DFT results

At the BLYP level, Oᵢ× in CsLuAsBr [P-6m2] (32-atom cell) (remark: doubtful: the moment doesn't fit the electron count, so bands are partly filled on this k-mesh) shows a net spin moment of the cell of 1.899 μB and a largest spin moment on one atom of 1.007 μB.
According to r2SCAN+D3(BJ)-ATM, Al_Si in GeSiO₄ [C2] (12.5% Al) has a net spin moment of the cell of 1 μB and a largest spin moment on one atom of 0.235 μB.
At the DFT-LDA level, Sb_Si in TiSi₂O₆ [C222] (25% Sb) (remark: doubtful) shows a net spin moment of the cell of 0.920 μB.
According to DFT (PBE), In_Ti in TiO₂ [I4₁/amd] (under +2.4% of biaxial strain in the (001) plane, 1 in 8) has a net spin moment of the cell of 0.999 μB and a largest spin moment on one atom of 0.047 μB.
According to DFT (PBE), V_As× (site 1 of 6) in Al₁₂As₉SbP₂ [Pm] (24-atom cell) (remark: doubtful: the moment doesn't fit the electron count, so bands are partly filled on this k-mesh) has a net spin moment of the cell of 0.889 μB and a largest spin moment on one atom of 0.079 μB.
At the DFT-LDA level, Inᵢ× in InAlSb₂ [P3m1] (36-atom cell) (remark: doubtful) shows a net spin moment of the cell of 0.002 μB and a largest spin moment on one atom of 0.000 μB.
According to DFT (PBEsol), In_Hg (next to 3 Sb) in K₂Hg₂BiSb [P-6m2] (1 in 8) (remark: doubtful: the moment doesn't fit the electron count, so bands are partly filled on this k-mesh) has a net spin moment of the cell of 0.531 μB and a largest spin moment on one atom of 0.052 μB.
According to DFT (PBEsol), N_O (next to 6 Mg) in Mg₆CdZnO₈ [P4/mmm] (1 in 16) (remark: doubtful: the moment doesn't fit the electron count, so bands are partly filled on this k-mesh) has a net spin moment of the cell of 0.777 μB and a largest spin moment on one atom of 0.251 μB.
According to DFT-LDA, a neutral Se-on-Bi antisite in Bi2Te2Se [R-3m] (35-atom cell) (remark: doubtful) has a net spin moment of the cell of 0.000 μB and a largest spin moment on one atom of 0.000 μB.
According to DFT (PBE), B_C in zinc blende SnC (25% B) (remark: doubtful) has a net spin moment of the cell of 0.312 μB and a largest spin moment on one atom of 0.067 μB.
According to vdW-DF-cx, Se_I (site 3 of 6) in 6H-CdI₂ [P3m1] (4.17% Se) has a net spin moment of the cell of 0.999 μB and a largest spin moment on one atom of 0.465 μB.
At the DFT (PBE) level, a neutral B-on-Cu antisite in chalcopyrite CuBS2 (32-atom cell) (remark: doubtful) shows a net spin moment of the cell of 0.370 μB and a largest spin moment on one atom of 0.093 μB.
At the LAK level, Sb_Ge in a sheet of GeCrTe₃ (1 in 6) shows a net spin moment of the cell of 17 μB and a largest spin moment on one atom of 3.198 μB.
At the BLYP level, Co_In in 3R-CuInO₂ (1 in 7) shows a net spin moment of the cell of 3.988 μB and a largest spin moment on one atom of 2.775 μB.
At the DFT (PBEsol) level, Te_P (site 1 of 2) in GaAl₄P₂Sb₃ [Cm] (1 in 6) (remark: doubtful) shows a net spin moment of the cell of 0.107 μB and a largest spin moment on one atom of 0.004 μB.
According to PBE+D3(BJ), In_Se× (site 3 of 3) in In₃GaSe₃S [P3m1] (32-atom cell) (remark: doubtful: the moment doesn't fit the electron count, so bands are partly filled on this k-mesh) has a net spin moment of the cell of 0.556 μB and a largest spin moment on one atom of 0.059 μB.
According to DFT (PBE), Sb_Ti in TiSiO₄ [F-43m] (1 in 4) has a net spin moment of the cell of 1 μB and a largest spin moment on one atom of 0.188 μB.
At the DFT (PBEsol) level, F_O (1-fold site) in Pb₂CuTeO₆ [I4/m] (1 in 30) shows a net spin moment of the cell of 2 μB and a largest spin moment on one atom of 0.516 μB.
At the DFT (PBEsol) level, As_Te in a sheet of MoTe₂ (7.14% As) (remark: doubtful) shows a net spin moment of the cell of 0.494 μB and a largest spin moment on one atom of 0.038 μB.
At the PBE+D3(BJ) level, a vanadium substitutional on Mo (next to 6 Se) in Mo₂SSe₃ [P3m1] (1 in 8) (remark: doubtful: the moment doesn't fit the electron count, so bands are partly filled on this k-mesh) shows a net spin moment of the cell of 0.688 μB and a largest spin moment on one atom of 0.264 μB.
According to rev-vdW-DF2, Hg_Na (site 2 of 2) in Na₂TaNbO₆ [C2] (16.7% Hg) has a net spin moment of the cell of 1 μB and a largest spin moment on one atom of 0.370 μB.
According to DFT-LDA, B_Si in SiO₂ [I4₁/amd] (1 in 10) (remark: doubtful) has a net spin moment of the cell of 0.000 μB and a largest spin moment on one atom of 0.000 μB.
According to DFT (PBEsol), a neutral N vacancy (next to 1 Ge and 2 Si) in Ge3Si3N8 [P-6] (28-atom cell) (remark: doubtful) has a net spin moment of the cell of 0.333 μB and a largest spin moment on one atom of 0.050 μB.
According to DFT (PBE), a neutral F interstitial in BiFeO2S [P4mm] (30-atom cell) (remark: doubtful) has a net spin moment of the cell of 0.255 μB and a largest spin moment on one atom of 3.334 μB.
At the DFT (PBEsol) level, V_Mg× in MgGa₂GeN₄ [I-4] (32-atom cell) shows a net spin moment of the cell of 2 μB and a largest spin moment on one atom of 0.347 μB.
At the r2SCAN+rVV10 level, Ba_Y in LaYO₃ [R32] (1 in 6) shows a net spin moment of the cell of 1 μB and a largest spin moment on one atom of 0.153 μB.
According to DFT-LDA, W_Nb in Au₃NbSe₃S [R3m] (1 in 4) (remark: doubtful) has a net spin moment of the cell of 0.003 μB and a largest spin moment on one atom of 0.000 μB.
At the DFT (PBEsol) level, V_Ge× (next to 1 Ge and 3 Si) in Ge₂Si [P3m1] (24-atom cell) (remark: doubtful) shows a net spin moment of the cell of 0.383 μB and a largest spin moment on one atom of 0.072 μB.
According to DFT (PBEsol), a neutral Cr-on-Au antisite in AuCrS2 [R-3m] (32-atom cell) has a net spin moment of the cell of 4.996 μB and a largest spin moment on one atom of 3.833 μB.
At the DFT-LDA level, Cu_Cr× in CuCrS₂ [R3m] (28-atom cell) (remark: doubtful: the moment doesn't fit the electron count, so bands are partly filled on this k-mesh) shows a net spin moment of the cell of 16.14 μB and a largest spin moment on one atom of 3.001 μB.
At the r2SCAN meta-GGA level, Li_Ga× in LiGaS₂ [P3m1] (36-atom cell) (remark: doubtful: the moment doesn't fit the electron count, so bands are partly filled on this k-mesh) shows a net spin moment of the cell of 0.988 μB and a largest spin moment on one atom of 0.394 μB.
According to HSE06 hybrid DFT, P_Si (site 2 of 2) in Ge₃Si [P3m1] (12.5% P) (remark: doubtful) has a net spin moment of the cell of 0.000 μB and a largest spin moment on one atom of 0.000 μB.